Computed values

Crystal & Space group & Case & Functional & Result \\
\hline
orthorhombic lithium cyanide & Pnma & Mg$_{\mathrm{Li}}$, 1 in 16 & GGA-PBEsol & calculated maximum gap around the Fermi energy 4.956 eV; calculated E$_{LUMO}$ − E$_{HOMO}$ 0.175 eV \\
V2WMoSi8 & P2/m & Ti substituting for V (site 2 of 2), 1 in 4 & r²SCAN & energy of substitution 0.16 eV \\